| compound | space group | system | theory | remark | result |
|---|---|---|---|---|---|
| manganese tantalum selenide Mn2TaSe6 | C2/m | temperature: 300 | r2SCAN | without scattering by electrons or spins; metallic, and in good metals electrons carry most of the heat; the lattice part leaves out scattering by electrons, so may be too high | max. principal κL (300 K, BTE, r2SCAN) 3.15 W m-1 K-1; isotropic average of the lattice thermal conductivity tensor at 300 K without isotopic disorder (phonon Boltzmann equation, r2SCAN meta-GGA) 1.85 W m-1 K-1; phononic thermal conductivity κph parallel to the crystallographic a axis at 300 K from the BTE at the r2SCAN level 1.10 W m-1 K-1; phonon thermal conductivity along b at 300 K from r²SCAN Boltzmann transport calculations 3.15 W m-1 K-1; lattice thermal conductivity along [001] at 300 K obtained by solving the BTE with r2SCAN force constants 1.18 W m-1 K-1 |
| barium lutetium oxide BaLu2O4 | Pnma | temperature: 300, grain: 20, mass of: O, mass: 60.0 | Boltzmann equation in r²SCAN, with O's mass set to 60 | - | average lattice thermal conductivity at 300 K (BTE, r2SCAN) with the atomic mass of one element changed 4.18 W m-1 K-1; lattice thermal conductivity along the most conductive direction at 300 K (BTE, r2SCAN, atomic mass of one element changed) 6.56 W m-1 K-1; smallest principal component of the lattice thermal conductivity tensor at 300 K from the Boltzmann transport equation with r²SCAN and a modified mass for one element 2.83 W m-1 K-1; lattice thermal conductivity anisotropy κ_max/κ_min at 300 K with one element's mass changed (BTE, r2SCAN) 2.32; orientationally averaged lattice thermal conductivity κl at 300 K with monoisotopic elements and mass substitution on one species (Peierls–Boltzmann equation, r2SCAN) 4.20 W m-1 K-1; average phonon linewidth-to-frequency ratio at 300 K from the r2SCAN Boltzmann transport equation with the mass of one element modified 1.58 % |
| Bi2Si3O9 | P63/m | - | HSE06 | - | HSE06 BTE lattice thermal conductivity κL in the best-conducting direction at 300 K 2.79 W m-1 K-1 |
| scandium zinc sulfide Sc4ZnS2 | Cmcm | - | PBEsol | - | net magnetic moment μ 0.0 Bohr magnetons per atom |
| intermetallic WRu3 | P63/mmc | - | Eliashberg theory (on r²SCAN's linear response, with PBEsol's spin-orbit correction) | - | coherence length ξ of the defect-free superconductor from r2SCAN, with any correction for spin-orbit interaction 26 nm; λ⟨ω²⟩ (r2SCAN, with any SOC correction) 341 meV²; logarithmically averaged phonon energy ħω_log 17.7 meV |
| PdCrSbO6 | P42nm | - | r²SCAN+U | - | elastic shear modulus 90 GPa; elastic modulus (E) 238 GPa |
| stannite CuZn2InS4 | I-42m | - | Boltzmann equation in r²SCAN | - | proportion of κL due to wave-like phonon tunnelling at 300 K (Boltzmann equation, r2SCAN) 1.00 %; lattice thermal conductivity anisotropy ratio κ_max/κ_min at 300 K (BTE, r2SCAN) 1.01; minimum over directions of the lattice thermal conductivity κl at 300 K from r2SCAN Boltzmann transport 13.58 W m-1 K-1; ⟨Γ/ω⟩ (phonon BTE, r2SCAN, 300 K) 1.50 %; average κL at 300 K (BTE, r2SCAN) 13.66 W m-1 K-1 |
| intermetallic LaRhCu | Imma | - | r2SCAN | - | E_form -0.5 eV atom⁻¹ |
| Zn5Se4S | R3m | - | optB86b-vdW | - | mean atomic volume 22 Å³/atom |
| cadmium zinc telluride CdZn2Te3 | Cc | - | r2SCAN | - | max. principal κL (300 K, BTE, r2SCAN) 6.32 W m-1 K-1; bulk-normalised phonon thermal conductivity κph/κph,bulk at grain size d = 50 nm and T = 300 K (r2SCAN) 34.1 % |
| Ge5Te6 | R-3m | - | Boltzmann equation in the hybrid HSE06+D3 | without scattering by electrons; metallic, and in good metals electrons carry most of the heat; the lattice part leaves out scattering by electrons, so may be too high | charge-carrier thermal conductivity LσT at 300 K calculated with r²SCAN 6.90 W m-1 K-1; Tr(κph)/3 at 300 K at the HSE06 level 2.95 W m-1 K-1 |
| barium gold oxide BaAu2O4 | I41/a | - | r²SCAN+U | - | net magnetic moment μ 0.0 Bohr magnetons per atom |
| TiAlGe | Cmcm | (151) surface | r2SCAN | - | surface formation energy 1.5 J m⁻² |
| indium aluminum arsenide In2AlAs3 | I-4m2 | (116) facet | r2SCAN | - | IP 5.3 eV |
| In2AlP3 | Imm2 | - | r2SCAN | - | E_form -0.5 eV atom⁻¹ |
| antifluorite dilithium telluride(331) surface | - | - | r²SCAN+rVV10 | - | surface formation energy 0.4 J m⁻² |
| sodium magnesium vanadium oxide NaMgVO4 | Cmcm | - | r²SCAN+U | - | high-frequency relative permittivity 3.23; min. optical phonon freq. (Γ point) 76 1/cm; highest zone-centre vibrational frequency including the LO shift 1008 1/cm; ω_min of the polar optical modes 79 1/cm; static birefringence 1.947 |
| yttrium zinc telluride Y2Zn2Te | P-6m2 | wavelength: 633, thickness: 10 | r²SCAN+rVV10, from the optical spectrum | - | Drude plasma energy ħω_p 2.88 eV |
| intermetallic Sm2Mn2Fe15 | R-3m | - | r2SCAN | - | mean atomic volume 14 Å³/atom |
| Sc3BSb | Pm-3m | - | G₀W₀@r²SCAN | - | τe at 2 eV (G₀W₀) 3.81 fs; electron inelastic mean free path λ at 2 eV in the G0W0 approximation 0.9 nm; electron inelastic mean free path λ at 5 eV in the G0W0 approximation 0.3 nm; hot-hole lifetime at 2 eV (G0W0) 5.9 fs; G0W0 hole inelastic mean free path at 2 eV 2.1 nm |
| CuMg5O6 | C2/m | - | r²SCAN+U | - | ρ_calc 4.16 g/cm^3; decomposition energy (negative if stable) 30 meV per atom |
| CaIr2O6 | P-31m | - | r2SCAN | - | elastic shear modulus 48 GPa; elastic modulus (E) 126 GPa |
| lithium tin selenide LiSn4Se8 | F-43m | (211) facet | r2SCAN | - | surface formation energy 0.2 J m⁻² |
| BaSc2O2 | I4/mmm | - | r²SCAN+rVV10 | - | Ep,mid/Ep,max of the three principal plasma energies 1; planar-surface αs 58 %; daylight transmittance at a film thickness of 10 nm 64 %; quasi-static Q_LSPR (−ε1/ε2) at 1550 nm 0.10; R(1550 nm) 58 %; polarization contrast in reflectance at 1550 nm 6 points |
| magnesium gallium fluoride MgGaF5 | C2221 | temperature: 300 | HSE06 | - | HSE06 lattice thermal conductivity κ_lat in the c direction at 300 K from the phonon Boltzmann equation 6.06 W m-1 K-1 |
| SrGe4O9 | P321 | - | HSE06 | - | E_form -2.0 eV atom⁻¹ |
| LiAsO3 | C2/c | - | HSE06 | - | computed band gap 5.3 eV |
| Y2HfS5 | Pnma | - | HSE06 | - | computed band gap 2.0 eV |
| intermetallic Au2Al3 | P-3m1 | - | r2SCAN | - | root mean square Fermi velocity 10.82 10⁵ m/s; plasma frequency along the a axis 7.06 eV; ωp,b 7.06 eV; ωp (E ∥ c) 6.15 eV |
| HfMn3 | P3m1 | (10-10) surface | r2SCAN | - | surface formation energy 2.0 J m⁻² |
| nickel indium tin selenide Ni3InSnSe2 | R-3m | (0001) facet, no spin | r²SCAN+rVV10 | - | WF 4.8 eV |
| iron aluminum silicide Fe8Al2Si | C2/m | j: 0.95, double counting: fixed, bands: r2scan, kelvin: 600 | r²SCAN+DMFT at 600 K with J = 0.95 eV and a fixed double counting, paramagnetic, with an assumed rate for phonons | - | DMFT resistivity in the paramagnetic state at 600 K 162 μΩ-cm; paramagnetic DMFT Seebeck coefficient at 600 K -7 μV/K |